formula	space group	case	method	remark	result
Li3ErI6	C2	-	r²SCAN+rVV10	-	hydrostatic piezoelectric strain constant 6.9 pC/N; minimum principal strain per unit electric field along the polar axis -9.49 pC/N; largest shear component of the piezoelectric tensor dij 26.1 pC/N; largest squared coupling factor of the thickness-shear mode 6.6 %
Y2ZnO4	Fd-3m	-	r²SCANh	without LO-TO splitting	top zone-centre optical mode 567 1/cm
Mg2Ge3O8	C2/m	-	r²SCAN+rVV10	-	calculated minimum direct band gap 4.48 eV
LaMgSi2	I41/amd	-	r²SCAN+rVV10	-	a-axis plasma frequency 3.44 eV; plasma frequency along the b axis 3.44 eV; unscreened plasma frequency along c 2.08 eV; largest principal plasma frequency 3.44 eV
HoWB4	Pbam	-	r2SCAN	-	G-modulus 209 GPa; modulus of elasticity in tension 482 GPa
CrAu4	I4/m	-	r2SCAN	-	G-modulus 38 GPa; modulus of elasticity in tension 104 GPa
Y2Cu2In	P4/mbm	-	r2SCAN	-	phonon-limited resistivity at room temperature along the most conductive direction (r2SCAN, with any spin-orbit correction) 29.52 micro-ohm cm
AuCu3-type USn3	-	(221) face	r2SCAN	-	γ_surf 0.70 J m⁻²